First-principles data

orthorhombic TiSi2 (titanium disilicide) (Cmcm, no. 63), substitutional Sn impurity at the Ti site
functional: PBEsol on r2SCAN geometries
remark: not checked against measurements
solution energy (against bulk Sn and bulk Ti): 6.13 eV

Cu(111) loaded with 9.1 Cl per nm², starting from the bare surface, one impact of a neutral 15 eV Ar atom, incident along the normal, aimed at a point 0.1 Å from the highest atom, which is Cl, on a line that passes 0.11 Å from Cl 1.6 Å above the top and 1.10 Å from Cu 0.4 Å below the top, slab at 0 K, at the moment of the greatest force on the projectile
functional: RPBE on r2SCAN geometries
remark: not checked against measurements; one trajectory, not a mean
potential energy (relative to the slab at rest and the projectile far away): 8.27 eV

bilayer 1T-CdBr2 with antiparallel AbC–CbA stacking order, sites lettered from the bottom, anions in capitals
functional: rev-vdW-DF2
remark: not checked against measurements; sensitive to the choice of valence shells
energy relative to AbC AcB stacking: 61.48 meV per unit cell
interlayer spacing between the facing atomic planes: 3.822 Å

cubic ordered Ga0.25Al0.75P (P-43m, no. 215), substitutional Zr impurity at the Ga site, an ordered alloy
functional: hybrid DFT (HSE06)
remark: less sure for a partly filled d or f shell; this method missed its lab check
transition level above valence band (+1/0): 1.68 eV
transition level below conduction band (+1/0): 0.62 eV